AlCu [P4/mmm], silver replacing copper (AgCu), +1.5% biaxial strain in the (001) plane, 1/16 doping by PBEsol+D3(BJ) => density of states within about 0.4 eV of the Fermi level 0.307 states/eV per atom
AuCu3Sn4 [C2], neutral tin-on-gold antisite (SnAu), calculated in a cell of 32 atoms by r²SCAN => density of states within about 0.4 eV of the Fermi level 0.326 states/eV per atom
Sn2PbSiGe4 [Pm] by GGA-PBEsol => density of states within about 0.4 eV of the Fermi level 0.137 states/eV per atom, highest zone-centre vibration of the computed cell 341.2 cm⁻¹, energy of mixing from SnSiGe2 and SnPbGe2 in the Pm structure 30.40 meV/atom
costibite CoSbS [Pmn21], Fe substituting for Co, 1 in 8 by GGA-PBEsol (remark: doubtful) => density of states within about 0.4 eV of the Fermi level 0.306 states/eV per atom
GdCo3B2 [P6/mmm], carbon replacing boron (CB), x_C = 16.7% by DFT-LDA => density of states within about 0.4 eV of the Fermi level 0.506 states/eV per atom, spin polarisation near the Fermi level 5.02 %, net spin moment of the cell 20.71 μB, largest spin moment on one atom 6.857 μB
1T-nickel ditelluride, lead replacing nickel (PbNi), 1/9 substitution by GGA-PBE => density of states within about 0.4 eV of the Fermi level 0.575 states/eV per atom
In2TeP [R-3m], selenium replacing phosphorus (SeP), 1/7 substitution by GGA-PBE => density of states within about 0.4 eV of the Fermi level 0.254 states/eV per atom
1T-titanium disulfide, bismuth replacing titanium (BiTi), 1/9 substitution by r2SCAN+D3(BJ) (remark: doubtful) => density of states within about 0.4 eV of the Fermi level 0.180 states/eV per atom
AgTaS3 [Cmcm], phosphorus replacing sulfur (PS) (4-fold site), x_P = 5.56% by r²SCAN (remark: doubtful) => density of states within about 0.4 eV of the Fermi level 0.126 states/eV per atom
Sn2Ge3Si7 [P3m1], antimony replacing tin (SbSn) (next to 4 Si), 1/6 substitution by vdW-DF2 => density of states within about 0.4 eV of the Fermi level 0.198 states/eV per atom
Au2Ag [P-3m1], neutral oxygen interstitial (O_i), calculated in a cell of 27 atoms by GGA-PBEsol => density of states within about 0.4 eV of the Fermi level 0.312 states/eV per atom
Si4Ge2CSn [P3m1] by WC => density of states within about 0.4 eV of the Fermi level 0.190 states/eV per atom
Ga2AlBi3 [P3m1] by DFT-LDA (remark: doubtful) => density of states within about 0.4 eV of the Fermi level 0.084 states/eV per atom
Zr4CN3 [P4/mmm], neutral zirconium vacancy (VZr) (site 3 of 3), +2.4% biaxial strain in the (001) plane, 32-atom supercell by DFT-LDA => density of states within about 0.4 eV of the Fermi level 0.263 states/eV per atom
CGe4Si7 [Cm], gallium replacing germanium (GaGe) (next to 2 Ge and 2 Si), x_Ga = 25% by r²SCAN => density of states within about 0.4 eV of the Fermi level 0.133 states/eV per atom
Nb2W3Mo2 [R3m], neutral tungsten-on-molybdenum antisite (WMo) (next to 4 Nb and 4 W), calculated in a cell of 28 atoms by GGA-PBE => density of states within about 0.4 eV of the Fermi level 0.462 states/eV per atom